Calculated properties

DFT-r2SCAN predicts that orthorhombic CuMg4Y (#65) has a volume of 22 Å³ per atom.

DFT-r2SCAN predicts that cubic Zn4Ni (#198) has a net moment of 0.0 μB per atom.